Simulation summary

compound & space group & theory & result \\
\hline
TmCuIn & P-62m & r²SCAN & N(EF) 0.34 per eV per atom \\
AgCrSnS3 & Cmcm & r²SCAN & rate of change of the band gap with pressure 3.4 meV/GPa; theoretical hydrostatic deformation potential of the gap (dE_g/dlnV) -0.18 eV; theoretical derivative of the smallest direct gap with respect to ln V 0.72 eV; logarithmic volume derivative of the magnetic moment 0.26; bulk modulus 53.1 GPa \\
CaYCuSi3 & #69 & r²SCAN & ε2^inter(3 eV) 12; ε2^inter(5 eV) 8.4 \\
Cu3GeS4 & #121 & r²SCAN & modulus of elasticity in shear 34.0 GPa; modulus of elasticity in tension 90.2 GPa; Poisson's ratio σ 0.33; density 4.53 g/cm3; bulk modulus 86.7 GPa; elastic anisotropy index Aᵁ 1.0 \\
Sr4Ge3Si & #25 & r²SCAN & 4s orbital population per Ge atom (occupied states) 1.6; Ge 4s-band center vs. EF (occupied states) -8.54 eV; 4p orbital population per Ge atom (occupied states) 3.6; Ge 4p-band center vs. EF (occupied states) -2.42 eV; 3p orbital population per Si atom (occupied states) 3.5; Si 3p-band center vs. EF (occupied states) -2.40 eV \\
CsInS2 & #15 & HSE06 & theoretical minimum direct energy gap 3.36 eV; theoretical band-gap energy (incl. SOC) 3.33 eV \\
TlTi2Te4 & #12 & HSE06 & theoretical electronic band gap 0.00 eV \\
Ca2GeS3 & Immm & r²SCAN & E_form -1.65 eV atom⁻¹ \\
Hf5Ge2Si2 & Cmce & r²SCAN & 5d orbital population per Hf atom (occupied states) 3.1; Hf 5d-band center vs. EF (occupied states) -2.35 eV; 4s orbital population per Ge atom (occupied states) 1.3; Ge 4s-band center vs. EF (occupied states) -8.94 eV; 4p orbital population per Ge atom (occupied states) 3.0; Ge 4p-band center vs. EF (occupied states) -2.78 eV \\
Ca3Ni2Ge4 & #12 & r²SCAN & electric field gradient Vzz at Ni -1.65 ×10²¹ V/m²; ηQ(Ni) 0.37; absolute value of eQV_zz/h at the nickel nucleus 6.48 MHz; highest NQR transition frequency for Ni 3.32 MHz \\
Ba2AuSn & #11 & r²SCAN & ħω_p 2.12 eV; square root of the mean-square Fermi velocity 3.26 ×10⁵ m/s; resistivity–mean free path product (ρλ) 38.2 ×10⁻¹⁶ Ω m²; ħω_p,min 1.45 eV; ħω_p (max) 2.90 eV; figure of merit ρλ along the optimal transport axis 21.1 ×10⁻¹⁶ Ω m² \\
Sc2Zr4Al3N3 & #15 & r²SCAN & volume per atom 16.4 Å³/atom \\
Fr2CaSnCl6 & #225 & r2SCAN+rVV10 & average net Bader charge per Fr atom 0.89 e; average net Bader charge per Ca atom 1.58 e; average net Bader charge per Sn atom 1.37 e; average net Bader charge per Cl atom -0.79 e \\
NdC6N9 & #63 & r2SCAN shifted to the HSE06 gap & a-axis refractive index at 589 nm 2.22; refractive index at 589 nm for light polarized along b 1.59; refractive index for 589 nm light polarised parallel to the c-axis 1.63 \\
Y3SeBr7 & P3m1 & r2SCAN+rVV10 & mean Y Bader volume 14.9 Å³; mean Se Bader volume 39.0 Å³; mean Br Bader volume 39.5 Å³ \\
La4ZnGaO & #63 & r²SCAN & N(EF) 0.73 per eV per atom \\